{"formula": "LiVI3", "sg": "P63/mmc", "xc": "PBEsol+DMFT", "remark": "not the ground state", "computed bandgap energy [eV]": 2.29}
{"formula": "VPtGe", "sg": "P2₁/m", "case": "+3% equibiaxial strain in (100)", "xc": "DFT-r2SCAN", "electronic DOS in a window of about ±0.2 eV centered on the Fermi energy [states/eV per atom]": 0.559, "strain-induced change in total energy [meV atom⁻¹]": 19.67, "⟨σ_∥⟩ (tension positive) [GPa]": 6.698}
{"formula": "TaNbCo₄Al₆", "sg": "I4/mmm", "xc": "r2SCAN+rVV10", "formation energy from the elements [eV atom⁻¹]": -0.46}
{"formula": "Mg₂Rh₃In", "sg": "Cmmm", "case": "ε_[100] = -2.25%, uniaxial", "xc": "DFT-r2SCAN", "cell parameter a [angstrom]": 4.317, "lattice constant b [angstrom]": 13.29, "c-axis length [angstrom]": 3.178, "D_calc [g/cc]": 8.601, "average nearest-neighbor distance [angstrom]": 2.681, "min. Rh–1NN distance [angstrom]": 2.681}